DFT results

At the r2SCAN+U level, SrLaNiRuO6 (space group No. 7) shows a √⟨u_a²⟩ of Ni at 298 K of 0.065 Å, a u_rms(Ni) along b at 298 K of 0.065 Å, a root mean square atomic displacement (Ni, ∥ c, 298 K) of 0.063 Å, a √⟨u_a²⟩ of Ru at 298 K of 0.055 Å, a u_rms(Ru) along b at 298 K of 0.056 Å and a root mean square atomic displacement (Ru, ∥ c, 298 K) of 0.055 Å.
At the r²SCAN level, ThCr2Si2-type ScCo2Si2 (remark: without LO-TO splitting) shows a highest Γ-point phonon frequency of 490 1/cm.
At the r²SCAN level, YPd2Si2 (space group No. 139) shows an elastic compliance sum S11 + S12 at 0 K of 6.45 1/TPa, an elastic compliance constant s13 at T = 0 K of -3.42 1/TPa and an elastic compliance constant s33 at T = 0 K of 8.10 1/TPa.
According to r2SCAN + SOC, holes in BaZnAsF (space group No. 129) (remark: The undoped crystal's own electrons and holes change the coefficient by 10 μV/K or more up to 10¹⁸ per cm³ at 600 K and up to 10¹⁹ at 900 K, and the second set's often at heavier doping and lower temperature too. Those values, of which some even have their sign reversed, hang on the gap, and on giving electrons and holes the same relaxation time. r2SCAN usually makes a gap too narrow. HSE06 gives these bands a gap of 0.91 eV) has a thermopower S with 1e+18 carriers/cm³ at room temperature of 496 uV/K, a thermopower S with 1e+19 carriers/cm³ at room temperature of 300 uV/K, a thermopower S with 1e+20 carriers/cm³ at room temperature of 128 uV/K and a thermopower S with 1e+21 carriers/cm³ at room temperature of 46 uV/K.
At the r²SCAN level, CdIn2SiAs4 (space group No. 121) shows a m_h* (Fröhlich model) of 0.41 m_e and an electron Fröhlich mass of 0.049 m_e.
According to r2SCAN + SOC, electrons in Li8SiO6 (space group No. 185) has a thermopower S with 1e+18 carriers/cm³ at 600 K of -527 uV/K, a thermopower S with 1e+19 carriers/cm³ at 600 K of -330 uV/K, a thermopower S with 1e+20 carriers/cm³ at 600 K of -152 uV/K and a thermopower S with 1e+21 carriers/cm³ at 600 K of -39 uV/K.
At the r²SCAN level, Hf2ZrGeO8 (space group No. 121) shows a centre of the most intense infrared absorption band of 566 1/cm, a highest infrared intensity among the vibrational modes of 3789 km/mol, a total IR intensity of 11868 km/mol and a highest polar longitudinal optical phonon frequency of 795 1/cm.
According to r²SCAN, Mg2PdO4 (space group No. 65) has a high-frequency relative permittivity of 4.63, an ε_ionic of 4.16, a RI of 2.15, a birefringence magnitude of 0.661, a sub-bandgap reflectance of 0.133 and an electronic polarizability volume of 9.90 Å³ per formula unit.
According to HSE, Ba2Ti3O8 (space group No. 12) has a high-frequency relative permittivity of 4.13, a RI of 2.03, a birefringence magnitude of 0.189, a sub-bandgap reflectance of 0.116 and an electronic polarizability volume of 22.9 Å³ per formula unit.
According to r2SCAN+U and HSE06, NiSnO3 (space group No. 161) has a largest squared electromechanical coupling factor for thickness-shear vibration of 1.0 %, a highest e_31,f under substrate clamping of 0.43 C m⁻² and an energy harvesting figure of merit in the optimum orientation of 2.0 GPa.
At the r²SCAN level, BiO2 (space group C2/c) (at 300 K) shows a phonon thermal conductivity of 4.7 W/m-K, an isotopically pure κ_ph of 4.7 W/m-K, a lattice thermal conductivity at a grain size of 100 nm of 3.3 W/m-K, a lattice thermal diffusivity of 2.0 mm²/s, an isochoric volumetric heat capacity of 2.37 MJ/(m³ K) and a C_v-weighted anharmonic phonon linewidth as % of frequency of 2.2.
At the r2SCAN+U level, NiTe6O13 (space group No. 148) (at 300 K) shows a cubic-to-harmonic force ratio in percent at classical thermal displacements of 15, a percentage share of four-phonon interactions in the scattering of heat-conducting phonons of 9 and a coherences' conductivity κ_C as a percentage of total lattice thermal conductivity of 28.
At the r2SCAN + SOC level, electrons in WMo3Te6Se2 (space group No. 187) (remark: The undoped crystal's own electrons and holes change the coefficient by 10 μV/K or more up to 10¹⁸ per cm³ at 600 K and up to 10¹⁹ at 900 K, and the second set's often at heavier doping and lower temperature too. Those values hang on the gap, and on giving electrons and holes the same relaxation time. r2SCAN usually makes a gap too narrow) shows a thermopower S with 1e+18 carriers/cm³ at room temperature of -444 uV/K, a thermopower S with 1e+19 carriers/cm³ at room temperature of -247 uV/K and a thermopower S with 1e+20 carriers/cm³ at room temperature of -66 uV/K.
At the r²SCAN level, Ca5MnS6 (space group No. 12) shows a mean onsite force constant of the calcium atoms of 94 N/m, a mean onsite force constant of the manganese atoms of 38 N/m and a mean onsite force constant of the sulfur atoms of 94 N/m.
According to r²SCAN, Ga3AlN4 (space group No. 8) has a conduction band edge slope dE_c/dT at room temperature with fixed lattice parameters of -0.17 meV/K, a ZPR_c at fixed lattice constants of -104 meV and a CBM renormalization at room temperature without thermal expansion of -132 meV.
At the r2SCAN+rVV10 level, GeSe2F5 (space group No. 12) (remark: has imaginary modes) shows a phonon ω_min (imaginary modes negative) of -102 1/cm.